Calculated properties

formula, system, functional, remark, result
4-formula-unit SrTiO3 perovskite supercell with 1 Ba substituted for Sr, "(110) film at -2% biaxial strain, space group Pmm2, pseudocubic axes a ≤ b, single domain at 0 K and fixed strain", LDA, "the same calculation in r2SCAN+rVV10 missed its lab check; functionals disagree on how polar it is; for one orientation of the dopants; seems to include a switch that may be irreversible; the cell is polar, so this may be a frozen ferroelectric's response; omits the quantum motion that keeps real SrTiO3 non-polar", "large-signal ε_r (E ⊥ film plane, ±1 MV/cm) 271; electric-field-induced polarisation at 1 MV/cm along the stiffer of the two film-normal directions 13.55 μC cm⁻²; energy-storage density W at 1 MV/cm normal to the film in the stiffer sense 5.28 J/cm³"
rutile TiO2 with 2 Sc for Ti and 1 O vacancy in 8 formula units, "lowest arrangement found, (101) film clamped to the lattice of IrO2, space group P1, the ideal rutile cell's axes, single domain at 0 K and fixed strain", PBEsol, the same calculation in r2SCAN+rVV10 missed its lab check; undoped rutile TiO2 comes out much too soft, "large-signal ε_r (E ⊥ film plane, ±1 MV/cm) 44.3; electric-field-induced polarisation at 1 MV/cm along the stiffer of the two film-normal directions 3.77 μC cm⁻²; energy-storage density W at 1 MV/cm normal to the film in the stiffer sense 1.86 J/cm³"
perovskite modification of SrTiO3, "(111) film at +0.5% biaxial strain, space group Cc, pseudocubic axes a ≤ b ≤ c, single domain at 0 K and fixed strain", r2SCAN+rVV10 with PBEsol's Born charges and ε∞, "this method missed its lab check; functionals disagree on how polar it is; seems to include a switch that may be irreversible; the cell is polar, so this may be a frozen ferroelectric's response; its symmetry isn't settled; omits the quantum motion that keeps real SrTiO3 non-polar", "large-signal ε_r (E ⊥ film plane, ±1 MV/cm) 320; electric-field-induced polarisation at 1 MV/cm along the stiffer of the two film-normal directions 23.10 μC cm⁻²; energy-storage density W at 1 MV/cm normal to the film in the stiffer sense 5.14 J/cm³"
perovskite modification of YAlO3, "Pnma symmetry, zero-stress reference cell, pseudo-cubic basis c ≥ b ≥ a, single domain, fixed-cell response at 0 K", r2SCAN+rVV10 with PBEsol's Born charges and ε∞, not checked against measurements, "dielectric constant along c between fields of ±1 MV/cm 16.8; induced polarization ΔP_c (E ∥ c, 1 MV/cm) 1.40 μC cm⁻²; stored energy density at 1 MV/cm along the c axis 0.70 J/cm³"
8-formula-unit CaTiO3 perovskite supercell with 1 Si substituted for Ti, "P-1, relaxed at zero stress, pseudocubic axes a ≤ b ≤ c, monodomain, mechanically clamped response at 0 K", PBEsol, the same calculation in r2SCAN+rVV10 missed its lab check; r2SCAN+rVV10 overestimates undoped CaTiO3's permittivity, "dielectric constant along c between fields of ±1 MV/cm 139; induced polarization ΔP_c (E ∥ c, 1 MV/cm) 12.18 μC cm⁻²; stored energy density at 1 MV/cm along the c axis 4.80 J/cm³"
"(La, H) co-doped rutile TiO2 (2 Ti-site La and 2 interstitial H in 8 f.u.)", "lowest arrangement found, stress-free, space group P-1, the ideal rutile cell's axes a ≤ b, single domain at 0 K and fixed strain", r2SCAN+rVV10 with PBEsol's Born charges and ε∞, this method missed its lab check; the rutile cell is probably only metastable; the rutile cell is partly reconstructed; functionals disagree on whether it's polar; undoped rutile TiO2 comes out much too soft, "dielectric constant along c between fields of ±1 MV/cm 103; induced polarization ΔP_c (E ∥ c, 1 MV/cm) 9.00 μC cm⁻²; stored energy density at 1 MV/cm along the c axis 4.03 J/cm³"
rutile TiO2 with 4 Ti replaced by Ga and 2 oxygen vacancies in a supercell of 8 formula units, "lowest-energy configuration found, relaxed to zero stress, space group P1, ideal rutile axes with a ≤ b, single domain at 0 K and constant strain", r2SCAN+rVV10 with PBEsol's Born charges and ε∞, this method missed its lab check; the rutile cell is probably only metastable; undoped rutile TiO2 comes out much too soft, "relative permittivity ε_r in the a direction from the D–E chord between ±1 MV/cm 30.0; a-axis polarisation induced by a field of 1 MV/cm in the less polarisable sense 2.50 μC cm⁻²; a-axis stored energy density U at 1 MV/cm for the stiffer polarity 1.24 J/cm³; ΔP_a at E = 1 MV/cm (softer polarity) 2.63 μC cm⁻²; energy storage density at 1 MV/cm along the a axis, in the softer sense 1.32 J/cm³"
RP Sr2TiO4, "(001) film at +3% biaxial strain, space group Fmm2, the ideal Ruddlesden-Popper cell's axes a ≤ b, single domain at 0 K and fixed strain", r2SCAN+rVV10 with PBEsol's Born charges and ε∞, "this method missed its lab check; functionals give different space groups; the cell is polar, so this may be a frozen ferroelectric's response", "large-signal ε_r (E ⊥ film plane, ±1 MV/cm) 16.2; out-of-plane induced polarization at 1 MV/cm 1.35 μC cm⁻²; capacitive energy density at 1 MV/cm (E ⊥ film plane) 0.67 J/cm³"
rutile-type TiO2 with 4 Sc and 4 Sb substituted on the Ti sublattice per 8-formula-unit cell, "lowest arrangement found, stress-free, space group Cmmm, the ideal rutile cell's axes a ≤ b, single domain at 0 K and fixed strain", r2SCAN+rVV10 with PBEsol's Born charges and ε∞, this method missed its lab check; undoped rutile TiO2 comes out much too soft, "dielectric constant along c between fields of ±1 MV/cm 14.6; induced polarization ΔP_c (E ∥ c, 1 MV/cm) 1.21 μC cm⁻²; stored energy density at 1 MV/cm along the c axis 0.61 J/cm³"
rutile-phase TiO2 containing 2 Al in place of Ti and 1 vacant O site per 8 formula units, "most stable configuration found, (101)-oriented film, -1% in-plane biaxial strain, P1 symmetry, axes of the ideal rutile cell, monodomain at 0 K and fixed strain", PBEsol, the same calculation in r2SCAN+rVV10 missed its lab check; undoped rutile TiO2 comes out much too soft, "large-signal ε_r (E ⊥ film plane, ±1 MV/cm) 64.4; electric-field-induced polarisation at 1 MV/cm along the stiffer of the two film-normal directions 5.40 μC cm⁻²; energy-storage density W at 1 MV/cm normal to the film in the stiffer sense 2.63 J/cm³"
rutile-type TiO2 with 1 Y and 1 Sb substituted on the Ti sublattice per 8-formula-unit cell, "lowest-energy configuration found, relaxed to zero stress, space group C2, ideal rutile axes with a ≤ b, single domain at 0 K and constant strain", LDA, "the same calculation in r2SCAN+rVV10 missed its lab check; functionals disagree on whether it's polar; the cell is polar, so this may be a frozen ferroelectric's response; undoped rutile TiO2 comes out much too soft", "dielectric constant along c between fields of ±1 MV/cm 126; induced polarization ΔP_c (E ∥ c, 1 MV/cm) 11.03 μC cm⁻²; stored energy density at 1 MV/cm along the c axis 5.28 J/cm³"
anatase-phase TiO2 in which 2 Ga and 1 Mo replace Ti atoms in a cell of 16 formula units, "space group P-4m2, lowest-energy configuration sampled, fully relaxed at zero pressure, a ≤ b in the parent anatase frame, single domain, strain held fixed, 0 K", PBEsol, the same calculation in r2SCAN+rVV10 missed its lab check, b-axis relative permittivity between −1 and +1 MV/cm 50.9; induced dipole moment per unit volume along b in a 1 MV/cm field 4.42 μC cm⁻²; charged energy density for a b-axis field of 1 MV/cm 2.19 J/cm³